Computed values

1. Cu₂SnCl₆ (R3), +3% biaxial strain in the (0001) plane: rVV10 (remark: without LO-TO splitting) highest zone-center phonon 256 cm⁻¹
2. V₆AlGe (Amm2): r2SCAN+rVV10 theoretical band gap 0.00 eV
3. Au2CdI4 (I-42m): B3LYP+SOC volume 41.5 Å³ per atom
4. ScZrP₂ (I4₁/amd): r2SCAN+SOC volume 18.6 Å³ per atom
5. ScIn₂N₃ (P3̄m1): PBE0 theoretical band gap 2.89 eV
6. Na₂PdH₆ (Fm3̄m): DFT-LDA (remark: without LO-TO splitting) highest zone-center phonon 1983 cm⁻¹
7. Nb₄InC₂P (P6̄m2): HISS volume 14.4 Å³ per atom
8. Na₃AsS₄ (Pmn2₁), on the lattice of Ag3AsS4: r2SCAN meta-GGA (remark: without LO-TO splitting) highest zone-center phonon 440 cm⁻¹
9. WRu₂Ga (Fm3̄m): DFT (PBEsol) formation energy -0.12 eV per atom
10. Zr₃Sc₃Ru₂Pd₄ (I4/mmm): r2SCAN meta-GGA formation energy -0.78 eV per atom
11. LaZrTaO₆ (P3̄1c): MVS electron effective mass 1.86 electron masses
12. TaTiVCu (Ama2): r2SCAN+D3(BJ) volume 14.6 Å³ per atom
13. ordered Ga₀.₅Al₀.₅BN₂ (Amm2), -0.8% biaxial strain in the (001) plane: PET-OMAD-S (machine-learned potential) energy relative to the unstrained cell 1.549 meV/atom, mean in-plane stress, positive in tension -3.834 GPa
14. In₄NAs₃ (P3m1), at 1.5 GPa: r2SCAN meta-GGA change in volume -2.175 %
15. AcZn₂PAsN₃ (Cm): PET-OMat-S (machine-learned potential) volume 15.8 Å³ per atom
16. Al₃P₂Sb (Imm2): r2SCAN meta-GGA transverse speed of sound in a polycrystal 3.746 km/s, elastic Debye temperature 434.9 K
17. BeAl₂SiN₄ (I4̄2m): DFT (PBEsol) lowest optical phonon at the zone centre (negative if imaginary) 367.6 cm⁻¹, mean electronic relative permittivity 4.629, long-wavelength refractive index (mean over directions) 2.151, birefringence (extraordinary less ordinary index) 0.001
18. TaMo2Cu6Al3 (Cmmm): DFT (PBEsol) bulk modulus 178 GPa
19. Mn₂FeZn (F4̄3m): MS-B86bl magnetic moment 2.45 μB per atom
20. weberite-type Y₃TaO₇ (C222₁): r2SCAN meta-GGA formation energy -3.73 eV per atom
21. TlCl2Br (Cm): r2SCAN+D3(BJ) lowest optical phonon at the zone centre (negative if imaginary) 37.06 cm⁻¹
22. ScSe (P6₃/mmc), on the lattice of ScTe: r2SCAN meta-GGA mean distance to the nearest neighbour 2.955 Å, mean distance from the Se site to its 6 nearest neighbours 2.955 Å
23. InGa₂BAs₄ (R3m): HSE06 hybrid DFT formation energy -0.13 eV per atom
24. SnNb₂GaSb₂ (P4̄m2): DFT-LDA volume 19.5 Å³ per atom